compound & symmetry & system & theory & theoretical electronic band gap [eV] \\
\hline
(001)-oriented Cu$_{4}$Y surface & I4/mmm, #139 & t$_{film}$ = 8.9 Å & HISS & 0.00 \\
(100)-oriented AlZn$_{7}$ surface & I4/mmm, #139 & t$_{film}$ = 5.8 Å & HSE06 hybrid DFT & 0.00 \\